{"compound": "delta-hafnium nitride", "experiment": "a = 4.52 Å (fcc), density = 13.8 g/cm³ (cubic, 298 K)", "method": "DFT-PBEsol", "a [Å]": 4.491, "density [g/cm3]": 14.12, "average distance from each atom to its closest neighbor [Å]": 2.245, "mean N–neighbor distance (6 nearest neighbors) [Å]": 2.245}
{"compound": "β-Li2SO4", "space_group": "P21/c", "system": "(001) surface, 7.9 Å film", "method": "DFT-PBE", "calculated smallest direct gap [eV]": 5.683}
{"compound": "gallium(II) sulfide (GaS)", "space_group": "P-6m2, hexagonal", "system": "sheet, thickness 1 layer", "method": "PET-MAD-S 1.6+D3(BJ) (machine-learned potential)", "cleaving energy [J/m^2]": 0.3}
{"compound": "monoclinic CoGe", "space_group": "C2/m", "system": "(110) surface, 10.7 Å film", "method": "DFT-PBE", "work function φ [eV]": 4.7}
{"compound": "bct C", "space_group": "I4/mmm", "system": "(101) surface, 6.5 Å film, hydrogen-capped", "method": "DFT (LDA)", "surface formation energy with respect to the bulk and H2 molecules [J/m^2]": -0.732}
{"compound": "MgZnSSe", "space_group": "R3m, rhombohedral", "system": "(11-20)-oriented surface, thickness t = 4.0 Å", "method": "DFT-PBE", "ionization potential [eV]": 6.3}
{"compound": "alpha-tungsten trioxide", "space_group": "P4/nmm, tetragonal", "system": "neutral oxygen vacancy (next to 1 W), supercell of 32 atoms, under tungsten-rich conditions", "method": "DFT-PBEsol", "remark": "doubtful: it includes the strain energy of another functional's geometry", "formation energy [eV]": 1.1}
{"compound": "In2Ga3PAs4", "space_group": "R3m, rhombohedral", "system": "(11-20)-oriented surface, thickness t = 8.2 Å", "method": "DFT (r2SCAN)", "surface energy σ [J/m^2]": 0.6}
{"compound": "RbAu4In2", "space_group": "I4/mcm, tetragonal", "system": "strontium replacing rubidium, substitution level 1/4", "method": "DFT (r2SCAN)", "a [Å]": 8.862, "c-axis length [Å]": 8.375, "mean dopant–neighbour distance over the 8 closest atoms [Å]": 3.326, "change in cell volume per atom [%]": -0.987}
{"compound": "Janus PtSSe", "method": "PBE+D3(BJ)", "remark": "doubtful", "electronic density of states near the Fermi level (within about 0.2 eV) [states/eV per atom]": 0.159}
{"compound": "Ga2AlAs3", "space_group": "P3m1", "system": "Fe substituting for Ga (site 1 of 2), 1 in 8", "method": "DFT (LDA)", "remark": "doubtful: the moment doesn't fit the electron count, so bands are partly filled on this k-mesh", "calculated energy of the lowest unoccupied state relative to the highest occupied state [eV]": 0.000}
{"compound": "α-PbF2", "space_group": "Pnma", "system": "(010) surface, 3.9 Å film", "experiment": "bulk PbF2 (CaF2 type, Fm-3m): band gap = 5.0 eV (approximate)", "method": "HSE06@PBE", "calculated smallest direct gap [eV]": 5.888}